DFT results

compound  space group  functional  remark  B/G  longitudinal sound velocity vL [km/s]  transverse elastic wave velocity vt [km/s]  average speed of sound [km/s]  ΘD [K]  κL,min [W/(m K)]
Sr₃Ni₃Ga₄  R3m, no. 160  DFT-r2SCAN  metallic, and in good metals electrons carry most of the heat  2.05  4.39  2.38  2.66  286  0.66